## ScMgNO (space group P4/mmm)
TM results
heat of formation: -2.4 eV per atom

## Zr2Lu2S7 (space group Fd-3m)
r2SCAN results
heat of formation: -1.8 eV per atom

## OsMgO4 (space group P2/c)
optB86b-vdW results
remark: doubtful: it includes the strain energy of another functional's geometry
heat of formation: -1.7 eV per atom

## GaAlLu2N4 (space group C2/m)
PET-MAD-S 1.6 (machine-learned potential) results
heat of formation: -1.4 eV per atom

## Sn3CSi2 (space group Imm2)
optB88-vdW results
heat of formation: 0.4 eV per atom

## BiSbNb2O8 (space group P-1)
r2SCAN+D3(BJ)-ATM results
remark: doubtful: it includes the strain energy of another functional's geometry
heat of formation: -2.3 eV per atom

## Hf3Zr2TiSn2 (space group Fmmm)
HSE06 results
heat of formation: -0.3 eV per atom

## TiZrGe2Sb2 (space group P4mm)
optB86b-vdW results
heat of formation: -0.6 eV per atom

## PbB2ZrS5O (space group P1)
SevenNet-l3i5 (machine-learned potential) results
heat of formation: -1.0 eV per atom

## iron distannide (space group Fmmm)
SevenNet-l3i5 (machine-learned potential) results
heat of formation: 0.0 eV per atom

## Ga5InAs6 (space group P3m1)
HSE06 results
heat of formation: -0.4 eV per atom

## FeMgF6 (space group R-3)
AM05 results
remark: doubtful
heat of formation: -2.5 eV per atom

## L12 FeNi3
HSE06 results
heat of formation: -0.3 eV per atom

## Pt3Rh (space group Pmmm)
r2SCAN+rVV10 results
heat of formation: 0.0 eV per atom

## Hg3Zn2Se5 (space group Imm2)
PBEsol results
heat of formation: -0.4 eV per atom

## PbScO2Cl (space group I4mm)
HSE06 results
heat of formation: -2.3 eV per atom

## MgCd4SSe4 (space group Imm2)
PET-OMat-S (machine-learned potential) results
heat of formation: -0.8 eV per atom

## zircon-type lutetium vanadate
MS-B86bl results
heat of formation: -2.9 eV per atom

## Ni2IrLa2 (space group Immm)
HSE06 results
heat of formation: -0.5 eV per atom

## Mo2WNbSi8 (space group P4/mmm)
MS0 results
heat of formation: -0.3 eV per atom

## Sn4NiIr (space group P4/mmm)
PET-OMat-S (machine-learned potential) results
heat of formation: -0.2 eV per atom

## LuY2LaO6 (space group P3m1)
r2SCAN results
heat of formation: -3.7 eV per atom

## GaTl2La3 (space group P-3m1)
LDA results
heat of formation: -0.5 eV per atom

## FrBiCl6 (space group R-3)
PET-MAD-S 1.6 (machine-learned potential) results
heat of formation: -1.2 eV per atom

## GaInN2 (space group Pmc21)
PET-MAD-S 1.6 (machine-learned potential) results
heat of formation: -0.4 eV per atom

## Zn8S3SeTe4 (space group P3m1)
r2SCAN results
heat of formation: -0.7 eV per atom

## Li4SrAs2 (space group R-3m)
PBEsol+D3(BJ) results
remark: doubtful: it includes the strain energy of another functional's geometry
heat of formation: -0.9 eV per atom

## CaBa2SbBr2Cl (space group P4/mmm)
PET-OMAD-S (machine-learned potential) results
heat of formation: -1.8 eV per atom

## TaW2B2 (space group P4/mbm)
r2SCAN results
heat of formation: -0.4 eV per atom

## Ta4Ni2S7O5 (space group Amm2)
r2SCAN+rVV10 results
remark: doubtful: it includes the strain energy of another functional's geometry
heat of formation: -1.5 eV per atom

## La2RuGe (space group Amm2)
optB88-vdW results
heat of formation: -0.6 eV per atom

## PtNa2I4Br2 (space group P-1)
rVV10 results
heat of formation: -1.0 eV per atom